Calculated properties

Task: estimate the r2SCAN + SOC result for electrons in NaInS2 [R-3m].
Answer: thermopower at room temperature for a doping level of 1e+18 cm⁻³ -487 μV K⁻¹, thermopower at room temperature for a doping level of 1e+19 cm⁻³ -291 μV K⁻¹, thermopower at room temperature for a doping level of 1e+20 cm⁻³ -119 μV K⁻¹ and thermopower at room temperature for a doping level of 1e+21 cm⁻³ -32 μV K⁻¹

Task: estimate the r2SCAN + SOC result for mobile electrons in magnesium platinum oxide MgPt3O6 [No. 65] (remark: The undoped crystal's own electrons and holes change the coefficient by 10 μV/K or more up to 10²⁰ per cm³ at 600 K and up to 10²⁰ at 900 K, and the second set's often at heavier doping and lower temperature too. Those values, of which some even have their sign reversed, hang on the gap, and on giving electrons and holes the same relaxation time. r2SCAN usually makes a gap too narrow. HSE06 gives these bands a gap of 1.21 eV).
Answer: thermopower at room temperature for a doping level of 1e+18 cm⁻³ -724 μV K⁻¹, thermopower at room temperature for a doping level of 1e+19 cm⁻³ -530 μV K⁻¹, thermopower at room temperature for a doping level of 1e+20 cm⁻³ -334 μV K⁻¹ and thermopower at room temperature for a doping level of 1e+21 cm⁻³ -149 μV K⁻¹

Task: estimate the r2SCAN + SOC result for mobile electrons in Ca4SbAsO [No. 107].
Answer: thermopower at room temperature for a doping level of 1e+18 cm⁻³ -360 μV K⁻¹, thermopower at room temperature for a doping level of 1e+19 cm⁻³ -174 μV K⁻¹ and thermopower at room temperature for a doping level of 1e+20 cm⁻³ -54 μV K⁻¹

Q: What does HSE06 + SOC give for mobile electrons in PdPS [No. 60]?
A: The thermopower at room temperature for a doping level of 1e+18 cm⁻³ is -609 μV K⁻¹, the thermopower at room temperature for a doping level of 1e+19 cm⁻³ is -411 μV K⁻¹, the thermopower at room temperature for a doping level of 1e+20 cm⁻³ is -218 μV K⁻¹ and the thermopower at room temperature for a doping level of 1e+21 cm⁻³ is -51 μV K⁻¹.

Task: estimate the HSE06 + SOC result for mobile electrons in ordered Mg0.5Cd0.5O [No. 8].
Answer: thermopower at room temperature for a doping level of 1e+18 cm⁻³ -338 μV K⁻¹, thermopower at room temperature for a doping level of 1e+19 cm⁻³ -156 μV K⁻¹ and thermopower at room temperature for a doping level of 1e+20 cm⁻³ -43 μV K⁻¹

Task: estimate the r2SCAN + SOC result for holes in the valence band of Ho2O2Se [No. 164].
Answer: thermopower at room temperature for a doping level of 1e+18 cm⁻³ 484 μV K⁻¹, thermopower at room temperature for a doping level of 1e+19 cm⁻³ 290 μV K⁻¹, thermopower at room temperature for a doping level of 1e+20 cm⁻³ 124 μV K⁻¹ and thermopower at room temperature for a doping level of 1e+21 cm⁻³ 36 μV K⁻¹

Task: estimate the HSE06 + SOC result for holes in the valence band of KPO2F2 [No. 62] (remark: The holes are so heavy that they may hop rather than move in bands, which the calculation assumes).
Answer: thermopower at room temperature for a doping level of 1e+18 cm⁻³ 766 μV K⁻¹, thermopower at room temperature for a doping level of 1e+19 cm⁻³ 568 μV K⁻¹, thermopower at room temperature for a doping level of 1e+20 cm⁻³ 369 μV K⁻¹ and thermopower at room temperature for a doping level of 1e+21 cm⁻³ 169 μV K⁻¹

Task: estimate the r2SCAN + SOC result for holes in the valence band of bismuth copper scandium sulfide Bi2CuScS5 [No. 36] (remark: The undoped crystal's own electrons and holes change the coefficient by 10 μV/K or more up to 10¹⁸ per cm³ at 600 K and up to 10¹⁹ at 900 K, and the second set's often at heavier doping and lower temperature too. Those values, of which some even have their sign reversed, hang on the gap, and on giving electrons and holes the same relaxation time. r2SCAN usually makes a gap too narrow. HSE06 gives these bands a gap of 1.32 eV).
Answer: thermopower at room temperature for a doping level of 1e+18 cm⁻³ 566 μV K⁻¹, thermopower at room temperature for a doping level of 1e+19 cm⁻³ 368 μV K⁻¹, thermopower at room temperature for a doping level of 1e+20 cm⁻³ 174 μV K⁻¹ and thermopower at room temperature for a doping level of 1e+21 cm⁻³ 37 μV K⁻¹

Task: estimate the HSE06 + SOC result for mobile electrons in orthorhombic PdS2.
Answer: thermopower at room temperature for a doping level of 1e+18 cm⁻³ -554 μV K⁻¹, thermopower at room temperature for a doping level of 1e+19 cm⁻³ -358 μV K⁻¹, thermopower at room temperature for a doping level of 1e+20 cm⁻³ -173 μV K⁻¹ and thermopower at room temperature for a doping level of 1e+21 cm⁻³ -66 μV K⁻¹

Task: estimate the HSE06 + SOC result for holes in the valence band of ZnVO3F [No. 11].
Answer: thermopower at room temperature for a doping level of 1e+18 cm⁻³ 809 μV K⁻¹, thermopower at room temperature for a doping level of 1e+19 cm⁻³ 610 μV K⁻¹, thermopower at room temperature for a doping level of 1e+20 cm⁻³ 412 μV K⁻¹ and thermopower at room temperature for a doping level of 1e+21 cm⁻³ 218 μV K⁻¹

Task: estimate the HSE06 + SOC result for electrons in In4S3 [Pnnm].
Answer: thermopower at room temperature for a doping level of 1e+18 cm⁻³ -323 μV K⁻¹, thermopower at room temperature for a doping level of 1e+19 cm⁻³ -140 μV K⁻¹ and thermopower at room temperature for a doping level of 1e+20 cm⁻³ -60 μV K⁻¹

Q: What does HSE06 + SOC give for holes in the valence band of zinc phosphide ZnP [No. 61]?
A: The thermopower at room temperature for a doping level of 1e+18 cm⁻³ is 462 μV K⁻¹, the thermopower at room temperature for a doping level of 1e+19 cm⁻³ is 266 μV K⁻¹, the thermopower at room temperature for a doping level of 1e+20 cm⁻³ is 94 μV K⁻¹ and the thermopower at room temperature for a doping level of 1e+21 cm⁻³ is 21 μV K⁻¹.

Task: estimate the r2SCAN + SOC result for mobile electrons in cubic ZrOS.
Answer: thermopower at room temperature for a doping level of 1e+18 cm⁻³ -651 μV K⁻¹, thermopower at room temperature for a doping level of 1e+19 cm⁻³ -453 μV K⁻¹, thermopower at room temperature for a doping level of 1e+20 cm⁻³ -263 μV K⁻¹ and thermopower at room temperature for a doping level of 1e+21 cm⁻³ -100 μV K⁻¹

Task: estimate the HSE06 + SOC result for electrons in HgCdS2 [P-4m2].
Answer: thermopower at room temperature for a doping level of 1e+18 cm⁻³ -225 μV K⁻¹, thermopower at room temperature for a doping level of 1e+19 cm⁻³ -78 μV K⁻¹ and thermopower at room temperature for a doping level of 1e+20 cm⁻³ -22 μV K⁻¹

Task: estimate the r2SCAN + SOC result for mobile electrons in AgZnAsO4 [No. 82].
Answer: thermopower at room temperature for a doping level of 1e+18 cm⁻³ -361 μV K⁻¹, thermopower at room temperature for a doping level of 1e+19 cm⁻³ -175 μV K⁻¹ and thermopower at room temperature for a doping level of 1e+20 cm⁻³ -51 μV K⁻¹

Task: estimate the r2SCAN + SOC result for holes in the valence band of barium zirconium sulfide Ba3Zr2S7 [No. 139] (remark: The undoped crystal's own electrons and holes change the coefficient by 10 μV/K or more up to 10¹⁸ per cm³ at 600 K and up to 10¹⁹ at 900 K, and the second set's often at heavier doping and lower temperature too. Those values, of which some even have their sign reversed, hang on the gap, and on giving electrons and holes the same relaxation time. r2SCAN usually makes a gap too narrow. HSE06 gives these bands a gap of 1.24 eV).
Answer: thermopower at room temperature for a doping level of 1e+18 cm⁻³ 564 μV K⁻¹, thermopower at room temperature for a doping level of 1e+19 cm⁻³ 368 μV K⁻¹, thermopower at room temperature for a doping level of 1e+20 cm⁻³ 185 μV K⁻¹ and thermopower at room temperature for a doping level of 1e+21 cm⁻³ 95 μV K⁻¹

Q: What does HSE06 + SOC give for holes in the valence band of Te2SO7 [No. 31]?
A: The thermopower at room temperature for a doping level of 1e+18 cm⁻³ is 597 μV K⁻¹, the thermopower at room temperature for a doping level of 1e+19 cm⁻³ is 400 μV K⁻¹, the thermopower at room temperature for a doping level of 1e+20 cm⁻³ is 216 μV K⁻¹ and the thermopower at room temperature for a doping level of 1e+21 cm⁻³ is 79 μV K⁻¹.

Q: What does HSE06 + SOC give for mobile electrons in Sr-Al-Sn compound Sr3Al2Sn2 [No. 71]?
A: The thermopower at room temperature for a doping level of 1e+18 cm⁻³ is -2 μV K⁻¹, the thermopower at room temperature for a doping level of 1e+19 cm⁻³ is -2 μV K⁻¹, the thermopower at room temperature for a doping level of 1e+20 cm⁻³ is -1 μV K⁻¹ and the thermopower at room temperature for a doping level of 1e+21 cm⁻³ is 0 μV K⁻¹.

Task: estimate the r2SCAN + SOC result for mobile electrons in AgAl3As2Se2 [No. 115].
Answer: thermopower at room temperature for a doping level of 1e+18 cm⁻³ -270 μV K⁻¹, thermopower at room temperature for a doping level of 1e+19 cm⁻³ -112 μV K⁻¹ and thermopower at room temperature for a doping level of 1e+20 cm⁻³ -73 μV K⁻¹

Q: What does r2SCAN + SOC give for mobile electrons in platinum gallium phosphide Pt5GaP [No. 123] (remark: The undoped crystal's own electrons and holes change the coefficient by 10 μV/K or more up to 10²¹ per cm³ at 300 K, up to 10²¹ at 600 K and up to 10²¹ at 900 K, and the second set's often at heavier doping and lower temperature too. Those values hang on the overlap, and on giving electrons and holes the same relaxation time. r2SCAN can close a real gap. HSE06 gives these bands no gap)?
A: The thermopower at room temperature for a doping level of 1e+18 cm⁻³ is 0 μV K⁻¹, the thermopower at room temperature for a doping level of 1e+19 cm⁻³ is 0 μV K⁻¹, the thermopower at room temperature for a doping level of 1e+20 cm⁻³ is 0 μV K⁻¹ and the thermopower at room temperature for a doping level of 1e+21 cm⁻³ is -6 μV K⁻¹.

Task: estimate the r2SCAN + SOC result for electrons in Sr2P2TeO9 [P-1].
Answer: thermopower at room temperature for a doping level of 1e+18 cm⁻³ -604 μV K⁻¹, thermopower at room temperature for a doping level of 1e+19 cm⁻³ -406 μV K⁻¹, thermopower at room temperature for a doping level of 1e+20 cm⁻³ -211 μV K⁻¹ and thermopower at room temperature for a doping level of 1e+21 cm⁻³ -45 μV K⁻¹

Q: What does r2SCAN + SOC give for mobile electrons in α-GaGeTe (remark: The undoped crystal's own electrons and holes change the coefficient by 10 μV/K or more up to 10¹⁸ per cm³ at 600 K and up to 10¹⁹ at 900 K, and the second set's often at heavier doping and lower temperature too. Those values hang on the gap, and on giving electrons and holes the same relaxation time. r2SCAN usually makes a gap too narrow. HSE06 gives these bands a gap of 0.80 eV)?
A: The thermopower at room temperature for a doping level of 1e+18 cm⁻³ is -478 μV K⁻¹, the thermopower at room temperature for a doping level of 1e+19 cm⁻³ is -285 μV K⁻¹, the thermopower at room temperature for a doping level of 1e+20 cm⁻³ is -117 μV K⁻¹ and the thermopower at room temperature for a doping level of 1e+21 cm⁻³ is -22 μV K⁻¹.

Task: estimate the HSE06 + SOC result for holes in the valence band of defect chalcopyrite ZnAl2Se4.
Answer: thermopower at room temperature for a doping level of 1e+18 cm⁻³ 581 μV K⁻¹, thermopower at room temperature for a doping level of 1e+19 cm⁻³ 384 μV K⁻¹, thermopower at room temperature for a doping level of 1e+20 cm⁻³ 200 μV K⁻¹ and thermopower at room temperature for a doping level of 1e+21 cm⁻³ 84 μV K⁻¹

Q: What does r2SCAN + SOC give for holes in the valence band of AgAlGeO4 [No. 82]?
A: The thermopower at room temperature for a doping level of 1e+18 cm⁻³ is 776 μV K⁻¹, the thermopower at room temperature for a doping level of 1e+19 cm⁻³ is 578 μV K⁻¹, the thermopower at room temperature for a doping level of 1e+20 cm⁻³ is 380 μV K⁻¹ and the thermopower at room temperature for a doping level of 1e+21 cm⁻³ is 191 μV K⁻¹.